Calculated properties

## Mo2C (R-3m), (11-20) surface, 7.4 Å film
HSE06 hybrid DFT results
remark: doubtful: it includes the strain energy of another functional's geometry
surface energy γ: 3.5 J m-2

## Y3PTe2 (P-3m1), (10-10) surface, 14.3 Å film
r2SCAN+SOC results
surface energy γ: 1.1 J m-2

## ordered CdS$_{0.6}$Se$_{0.2}$Te$_{0.2}$ (Imm2), (010)-oriented surface, 8.5 Å film
DFT-LDA results
remark: doubtful: it includes the strain energy of another functional's geometry
surface energy γ: 0.4 J m-2

## Cr2Rh3Zn (P4/mmm), (110) surface, 4.2 Å film
r2SCAN meta-GGA results
remark: doubtful
surface energy γ: 1.9 J m-2

## ZnSe (Pmmn), (010) surface, 12.3 Å film
PET-OMAD-S (machine-learned potential) results
surface energy γ: 0.2 J m-2
expt.: ZnSe (F-43m): surface energy = 0.6 J/m² ((110) face, fracture energy, fracture experiments)

## Hf$_2$MnB$_2$ (P4/mbm), (101)-oriented surface, 7.3 Å film
r2SCAN meta-GGA results
surface energy γ: 3.0 J m-2

## HfTi$_2$SiC$_4$ (P3m1), (11$\bar{2}$0)-oriented surface, 8.4 Å film
HSE06 hybrid DFT results
surface energy γ: 1.9 J m-2

## BaCuSi (P4/nmm), (100)-oriented surface, 6.2 Å film
HSE06 hybrid DFT results
remark: doubtful: it includes the strain energy of another functional's geometry
surface energy γ: 0.6 J m-2

## ZrPdAg (P6$_3$/mmc), (11$\bar{2}$0)-oriented surface, 4.7 Å film
DFT-LDA results
remark: doubtful: it includes the strain energy of another functional's geometry
surface energy γ: 1.8 J m-2

## BeCdSn$_2$As$_4$ (I$\bar{4}$), (100)-oriented surface, 14.5 Å film
PET-OMat-S+D3(BJ) (machine-learned potential) results
surface energy γ: 0.9 J m-2

## HfMoO4 (I41/amd), (110) surface, 5.3 Å film
r2SCAN meta-GGA results
surface energy γ: 1.9 J m-2

## ordered PtGe$_{0.5}$Sn$_{0.5}$ (Pmmn), (100)-oriented surface, 4.0 Å film
DFT (PBEsol) results
surface energy γ: 0.9 J m-2

## ordered Ga$_{0.4}$Al$_{0.6}$As$_{0.6}$Sb$_{0.4}$ (Imm2), (010)-oriented surface, 8.3 Å film
r2SCAN meta-GGA results
surface energy γ: 0.7 J m-2

## potassium hydrogen selenite (KHSeO$_3$) (P$\bar{1}$), (110)-oriented surface, 10.0 Å film
HISS results
remark: doubtful: it includes the strain energy of another functional's geometry
surface energy γ: 0.2 J m-2

## CeTiGe (I4/mmm), (100)-oriented surface, 6.0 Å film
DFT (PBEsol) results
surface energy γ: 1.6 J m-2

## scandium(III) telluride (Sc$_2$Te$_3$) (Fddd), (001)-oriented surface, 6.1 Å film
r2SCAN meta-GGA results
surface energy γ: 0.4 J m-2